Within DFT (r2SCAN), PtBa₂ [P4₂/mnm] is found to have a shear modulus of 11 GPa and a modulus of elasticity of 29 GPa.
Sn₂Ru₃Sc₂ [I4/mmm] was studied in DFT (r2SCAN), where its shear modulus equals 67 GPa and its modulus of elasticity equals 174 GPa.
Al₃Pd₁₂Ta [P4/mmm] was studied in DFT (r2SCAN), where its shear modulus equals 70 GPa and its modulus of elasticity equals 186 GPa.
Os₂MgSr₃Si₃ [P4/nmm] was studied in DFT-PBEsol, where its shear modulus equals 37 GPa and its modulus of elasticity equals 88 GPa.
Ti₃HfPb₄O₁₆ [P2/c] was studied in r²SCAN+rVV10, where its shear modulus equals 65 GPa and its modulus of elasticity equals 172 GPa.
Within r²SCAN+rVV10, Ge₃W₂MoO₁₂ [C2/m] is found to have a shear modulus of 135 GPa and a modulus of elasticity of 348 GPa.
Within DFT (r2SCAN), Zn2(NH2)F3 [P21/m] is found to have a shear modulus of 16 GPa and a modulus of elasticity of 43 GPa.
Bi₆Rh₂Ni [P2₁/c] was studied in DFT (r2SCAN), where its shear modulus equals 36 GPa and its modulus of elasticity equals 95 GPa.